First-principles data

[Boltzmann transport at a constant relaxation time (r2SCAN's bands fitted to HSE06's, with spin-orbit coupling)] B4W [P6_3/mmc, #194], temperature: 600, bands: hse06: Seebeck coefficient S at 600 K and zero doping = -8 uV/K
[Boltzmann transport at a constant relaxation time (r2SCAN's bands fitted to HSE06's, without spin-orbit coupling)] BiLu [P-6m2, #187], temperature: 600, bands: hse06: Seebeck coefficient S at 600 K and zero doping = 29 uV/K
[Boltzmann transport at a constant relaxation time (r2SCAN's bands fitted to HSE06's, with spin-orbit coupling)] Sc2WB6 [P6/mmm]: Seebeck coefficient S at 600 K and zero doping = -8 uV/K, electron conductivity effective mass m*c (n = 10²⁰ cm⁻³, T = 600 K) = 0.19 m_e, S (n-type, 10²⁰ cm⁻³, 600 K, constant τ) = -9 uV/K, inertial (conductivity) effective mass at 600 K with 10²⁰ holes/cm³ = 0.41 m_e, p-type Seebeck coefficient S (CRTA, p = 10²⁰ cm⁻³, T = 600 K) = -7 uV/K, n-type Nv*K* at 600 K and a carrier density of 10²⁰ cm⁻³ = 8.6
[Boltzmann transport at a constant relaxation time (r2SCAN's bands fitted to HSE06's, without spin-orbit coupling)] BiRhTe [P2_13, #198], temperature: 600, bands: hse06: Seebeck coefficient S at 600 K and zero doping = 233 uV/K
[Boltzmann transport at a constant relaxation time (r2SCAN's bands fitted to HSE06's, with spin-orbit coupling)] GeRhTe [Pbca, #61], temperature: 600, bands: hse06: Seebeck coefficient S at 600 K and zero doping = 73 uV/K
[Boltzmann transport at a constant relaxation time (r2SCAN's bands fitted to HSE06's, with spin-orbit coupling)] AsCdSb [I2_12_12_1, #24], temperature: 600, bands: hse06: Seebeck coefficient S at 600 K and zero doping = -130 uV/K
[a constant relaxation time in r2SCAN with spin-orbit coupling] P8PbZn [P4/nmm, #129], temperature: 600: Seebeck coefficient S at 600 K and zero doping = -64 uV/K
[Boltzmann transport at a constant relaxation time (r2SCAN's bands fitted to HSE06's, with spin-orbit coupling)] ScAs [P-6m2]: Seebeck coefficient S at 600 K and zero doping = 21 uV/K, electron conductivity effective mass m*c (n = 10²⁰ cm⁻³, T = 600 K) = 0.30 m_e, S (n-type, 10²⁰ cm⁻³, 600 K, constant τ) = -7 uV/K, inertial (conductivity) effective mass at 600 K with 10²⁰ holes/cm³ = 0.10 m_e, p-type Seebeck coefficient S (CRTA, p = 10²⁰ cm⁻³, T = 600 K) = 35 uV/K, n-type Nv*K* at 600 K and a carrier density of 10²⁰ cm⁻³ = 7.4
[Boltzmann transport at a constant relaxation time (r2SCAN's bands fitted to HSE06's, with spin-orbit coupling)] Sb10Zn13 [C2, #5], temperature: 600, bands: hse06: Seebeck coefficient S at 600 K and zero doping = -155 uV/K
[Boltzmann transport at a constant relaxation time (r2SCAN's bands fitted to HSE06's, with spin-orbit coupling)] alpha-MoSi2 [I4/mmm]: Seebeck coefficient S at 600 K and zero doping = 4 uV/K, electron conductivity effective mass m*c (n = 10²⁰ cm⁻³, T = 600 K) = 0.35 m_e, S (n-type, 10²⁰ cm⁻³, 600 K, constant τ) = 4 uV/K, inertial (conductivity) effective mass at 600 K with 10²⁰ holes/cm³ = 0.32 m_e, p-type Seebeck coefficient S (CRTA, p = 10²⁰ cm⁻³, T = 600 K) = 4 uV/K, n-type Nv*K* at 600 K and a carrier density of 10²⁰ cm⁻³ = 1.3
[Boltzmann transport at a constant relaxation time (r2SCAN's bands fitted to HSE06's, with spin-orbit coupling)] TeZr [P-6m2, #187]: Seebeck coefficient S at 600 K and zero doping = 39 uV/K, electron conductivity effective mass m*c (n = 10²⁰ cm⁻³, T = 600 K) = 1.13 m_e, S (n-type, 10²⁰ cm⁻³, 600 K, constant τ) = 23 uV/K, inertial (conductivity) effective mass at 600 K with 10²⁰ holes/cm³ = 0.25 m_e, p-type Seebeck coefficient S (CRTA, p = 10²⁰ cm⁻³, T = 600 K) = 51 uV/K, n-type Nv*K* at 600 K and a carrier density of 10²⁰ cm⁻³ = 2.6
[Boltzmann transport at a constant relaxation time (r2SCAN's bands fitted to HSE06's, with spin-orbit coupling)] SiW [P-6m2, #187]: Seebeck coefficient S at 600 K and zero doping = 13 uV/K, electron conductivity effective mass m*c (n = 10²⁰ cm⁻³, T = 600 K) = 0.77 m_e, S (n-type, 10²⁰ cm⁻³, 600 K, constant τ) = 13 uV/K, inertial (conductivity) effective mass at 600 K with 10²⁰ holes/cm³ = 0.38 m_e, p-type Seebeck coefficient S (CRTA, p = 10²⁰ cm⁻³, T = 600 K) = 13 uV/K, n-type Nv*K* at 600 K and a carrier density of 10²⁰ cm⁻³ = 2.3